Simulation summary

Calculations on ordered In0.5Al0.5N (P3m1) with PBE (remark: doubtful) yield a static k value of 11.5.
Calculations on Al6AsP3Sb2 (C2) with PBEsol (remark: doubtful) yield a static k value of 12.0.
Calculations on YAlO3 (R32) with PBEsol yield a static k value of 18.0. In the lab, YAlO3 (phase not stated) shows a static permittivity of 16 (77 K, at 10 GHz).
Calculations on zinc-blende AlP (F-43m) with r²SCAN yield a static k value of 9.5. Experimentally, it has a static permittivity of 9.8 (zincblende, 298 K).
Calculations on Al3InSb4 (P-43m) with PBE (remark: doubtful) yield a static k value of 15.7.
Calculations on half-Heusler LiZnAs (F-43m) with PBEsol (remark: doubtful) yield a static k value of 19.0. In the lab, LiZnAs (F-43m) shows a static permittivity of 10 (zincblende).
With PBE, we obtain for ordered Al0.25Ga0.75N (P-43m) a static k value of 10.2.
With PBEsol, we obtain for rock-salt NaI a static k value of 7.3. In experiments on it, the static permittivity is 7.28 (298 K).
With PBEsol, we obtain for MgZn5S6 (P31m) a static k value of 8.5.
Calculations on ordered CdSe0.25S0.75 (P-43m) with PBEsol (remark: doubtful) yield a static k value of 10.8.
With PBE+U, we obtain for ordered ZnTe0.25Se0.75 (P-43m) (remark: doubtful) a static k value of 11.0.
Calculations on ordered Hf0.5Zr0.5Cl4 (P2) with PBE+D3(BJ) yield a static k value of 5.8.
With PBEsol, we obtain for SnSi2O6 (C2) a static k value of 5.8.
Calculations on RbGeCl3 (P21/m) with PBEsol yield a static k value of 6.9.
Calculations on As2PN5 (Cm) with PBEsol yield a static k value of 13.1.
With PBEsol, we obtain for K2S3 (Cmc21) a static k value of 7.7.
With PBE, we obtain for Li2KAgF4 (I-4) a static k value of 8.8.
Calculations on ordered AlAs0.5P0.5 (P-4m2) with PBEsol+D3(BJ) (remark: doubtful) yield a static k value of 10.8.
Calculations on ilmenite CdSnO3 with PBEsol (remark: doubtful) yield a static k value of 12.5.
With PBE, we obtain for Y2Sc2AlN5 (Cm) (remark: doubtful) a static k value of 52.6.
With PBEsol, we obtain for YLu3O6 (Cm) a static k value of 20.6.
With PBEsol, we obtain for Ba2AlTaO6 (Fm-3m) a static k value of 22.8.
Calculations on SrInAs (P3m1) with PBEsol (remark: doubtful) yield a static k value of 19.9.
With PBE, we obtain for Hf2TiSi3C6 (P31m) (remark: doubtful) a static k value of 19.1.